Task: estimate the PBEsol on HSE06 geometries result for a Cd_Al center in alpha-Al₂O₃ (charge 0, spin 1/2, about C1 symmetry, nucleus: Cd with 6 O at 2.03 to 2.23 Å, part of the defect, 2.18 Å from the atom with the most spin) (remark: the isotropic part lacks core polarization).
Answer: isotropic ¹¹¹Cd hyperfine coupling a 193 MHz and axial ¹¹¹Cd hyperfine coupling b (A∥ = a + 2b) -54.9 MHz

Q: What does r2SCAN on HSE06 geometries give for Cd on Ga's site next to Mn on Ga's site in wurtzite GaN [P63mc] (charge 0, spin 3/2, about Cs symmetry, nucleus: Cd with 4 N at 2.16 to 2.26 Å, part of the defect, 3.21 Å from the atom with the most spin) (remark: the isotropic part lacks core polarization)?
A: The isotropic ¹¹¹Cd hyperfine coupling a is -24.6 MHz and the axial ¹¹¹Cd hyperfine coupling b (A∥ = a + 2b) is -0.11 MHz.